Calculated properties

wurtzite aluminium nitride, Sn(Al)
functional: DD-RSH-CAM
remark: this method missed its lab check
transition level ε(1+/1-) measured from the VBM: 5.16 eV
transition level ε(1+/1-) measured down from the CBM: 1.23 eV

O_i defect in amorphous In-Zn oxide, cation ratio In:Zn = 2:1, at a site where it rests at charge 0 as a peroxide ion, with O bonded to In at 2.22 Å, In at 2.25 Å, and O bonded to In at 2.22 Å, In at 2.31 Å, Zn at 2.40 Å
functional: HSE06
remark: a learned potential made the glass; not checked against measurements, and a related check on crystals missed; one site in one model
transition level ε(0/2-) measured from the VBM: 1.41 eV

CaF2 (Fm-3m), Ge on Ca's site
functional: r2SCAN with HSE06 band edges
remark: a charge may not be stable; an unsure finite-size correction; the host's gap may be too narrow
transition level ε(3-/4-) measured from the VBM: 9.19 eV
transition level ε(3-/4-) measured down from the CBM: 0.26 eV

α-aluminum(III) oxide (R-3c, rhombohedral), Br(O), total magnetic moment 1 μB for q = +4 and 2 μB for q = +3, metastable configuration at q = +3
functional: DD-r2SCAN
remark: it has rearranged away from the named sites; one charge is never the lowest (negative U); the spin is unsure; an unsure charge correction
transition level ε(4+/3+) measured from the VBM: 2.27 eV
transition level ε(4+/3+) measured down from the CBM: 7.88 eV

rutile tin(IV) oxide (P4_2/mnm, tetragonal), Al(Sn)
functional: HSE06
remark: a charge may not be stable; the carriers may be the host's own; the host's gap may be too narrow; not checked against measurements
transition level ε(2+/1+) measured from the VBM: 0.27 eV
transition level ε(2+/1+) measured down from the CBM: 2.59 eV
transition level ε(1+/0) measured from the VBM: 0.58 eV
transition level ε(1+/0) measured down from the CBM: 2.28 eV

4H-carborundum, Li(i)
functional: r2SCAN with HSE06 band edges + a hydrogenic model with r2SCAN's band mass
remark: a lower state may be missing; the host's gap may be too narrow
transition level ε(1+/0) measured from the VBM: 3.09 eV
transition level ε(1+/0) measured down from the CBM: 0.05 eV

monoclinic indium gallium zinc oxide (InGaZnO4) (P2/m, monoclinic), F(i), no cation disorder, net spin moment 2 μB in charge state +1 and 1 μB in charge state 0, charge state 0 being a metastable configuration
functional: r2SCAN
remark: the same atoms are lower as another defect; one charge would lose its carrier to a band; this method missed its lab check
transition level ε(1+/0) measured from the VBM: -0.18 eV
transition level ε(1+/0) measured down from the CBM: 1.97 eV

zinc-blende GeSi (F-43m), Fe on Ge's site
functional: DD-RSH-CAM
remark: may be too deep; less sure for a partly filled d or f shell; a less sure level; this method missed its lab check
transition level ε(0/1-) measured from the VBM: 0.71 eV
transition level ε(0/1-) measured down from the CBM: 0.30 eV

o-hafnium(IV) oxide (Pca2_1, orthorhombic), Ar(i)
functional: HSE06
remark: the carriers may be the host's own; a lower state may be missing; the host's gap may be too narrow; this method missed its lab check
transition level ε(0/2-) measured from the VBM: 5.07 eV
transition level ε(0/2-) measured down from the CBM: 1.00 eV

Br substituting for S in free-standing monolayer 1T-ZrS2
functional: dielectric-dependent range-separated hybrid r2SCAN
remark: a shallow level, mostly set by the cell's size; depends on the cell's size; such values missed their lab check
transition level ε(1+/0) measured from the VBM: 2.20 eV
transition level ε(1+/0) measured down from the CBM: 0.65 eV
ε(+1/0) − E_vac: -5.30 eV

anatase TiO2 (I41/amd), Re on Ti's site
functional: HSE06
remark: spin-orbit coupling matters here, and is left out; less sure for a partly filled d or f shell; the host's gap is unsure
transition level ε(3+/2+) measured from the VBM: 2.36 eV
transition level ε(3+/2+) measured down from the CBM: 1.32 eV
transition level ε(2+/1+) measured from the VBM: 2.78 eV
transition level ε(2+/1+) measured down from the CBM: 0.90 eV
transition level ε(1+/0) measured from the VBM: 3.11 eV
transition level ε(1+/0) measured down from the CBM: 0.57 eV

GeSi3 (P-4m2), Li on Ge's site, an ordered alloy
functional: r2SCAN with HSE06 band edges
remark: a charge may not be stable; this method missed its lab check
transition level ε(1-/2-) measured from the VBM: 0.80 eV
transition level ε(1-/2-) measured down from the CBM: 0.13 eV

α-trisilicon tetranitride, Ge(Si), Wyckoff 6c, CN = 4 (N), d_avg = 1.74 Å
functional: G₀W₀@r2SCAN + r2SCAN relaxation energies
remark: the host's gap may be too narrow; not converged with the cell's size; not checked against measurements
transition level ε(0/2-) measured from the VBM: 5.36 eV

Pb_i in amorphous Al2O3, ensemble mean over amorphous models, lowest-energy site in each
functional: r2SCAN+rVV10 on r2SCAN geometries
remark: not checked against measurements; a learned potential made the glass; inside a band
transition level ε(4+/2+) measured from the VBM: -0.40 eV

cubic yttrium sesquioxide, Au(i)
functional: HSE06
remark: a lower state may be missing; spin-orbit coupling matters here, and is left out; the carriers may be the host's own; less sure for a partly filled d or f shell; the host's gap may be too narrow; this method missed its lab check
transition level ε(3+/1+) measured from the VBM: 1.21 eV
transition level ε(3+/1+) measured down from the CBM: 4.45 eV

monoclinic gallium sesquioxide, C(O), 4i lattice site, nearest-neighbour shell of 3 Ga atoms, mean separation 1.87 Å
functional: G₀W₀@r2SCAN + r2SCAN relaxation energies
remark: an unsure finite-size correction; a charge may not be stable; the host's gap may be too narrow; not converged with the cell's size; not checked against measurements
transition level ε(4+/3+) measured from the VBM: 2.26 eV